First-principles data

- Hf₂N₃Ru (space group Immm, no. 71), using the Hf₂NbN₃ cell parameters: r2SCAN+SOC electronic DOS in a window of about ±0.2 eV centered on the Fermi energy 0.236 states/eV per atom
- InAuSb2 (space group P-4m2), on the lattice of InGaSb2: HLE17 electronic DOS in a window of about ±0.2 eV centered on the Fermi energy 0.605 states/eV per atom
- CrFe₂Pd₂ (space group I4/mmm, no. 139): PBEsol (remark: doubtful) electronic DOS in a window of about ±0.2 eV centered on the Fermi energy 1.137 states/eV per atom, spin polarization near the Fermi level -12.77 %, modulus of rigidity (Hill average) 77.32 GPa, Young's modulus (Voigt–Reuss–Hill average) 204.3 GPa, elastic constant C11 322.8 GPa, elastic constant C12 69.53 GPa
- Ni4Au (space group R-3m), at 4 GPa: HSEsol (remark: doubtful: the cell isn't fully relaxed) electronic DOS in a window of about ±0.2 eV centered on the Fermi energy 0.440 states/eV per atom, spin polarization near the Fermi level -54.52 %, highest spin moment of any atom 1.009 μB
- Au₂BaGa₂ (space group I4/mmm, no. 139): LDA electronic DOS in a window of about ±0.2 eV centered on the Fermi energy 0.571 states/eV per atom
- Al₂BaH₂ (space group P-3m1, no. 164): LDA (VWN) electronic DOS in a window of about ±0.2 eV centered on the Fermi energy 0.063 states/eV per atom
- Al₂Au₂Sr (space group I4/mmm, no. 139): PBEsol electronic DOS in a window of about ±0.2 eV centered on the Fermi energy 0.501 states/eV per atom, direction-averaged ω_p 5.810 eV, Drude ħω_p (ab-plane component) 6.309 eV, ρ_0λ averaged over transport directions 10.99 10⁻¹⁶ Ω m², basal-plane ρλ 9.344 10⁻¹⁶ Ω m², out-of-plane (c-axis) ρλ product 16.98 10⁻¹⁶ Ω m²
- ordered Sn₀.₅Ge₀.₅ (space group P6₃mc, no. 186), uniaxial strain ε = -1% along [0001]: SCAN electronic DOS in a window of about ±0.2 eV centered on the Fermi energy 0.031 states/eV per atom, strain energy 1.088 meV per atom, uniaxial stress (tension positive) -1.171 GPa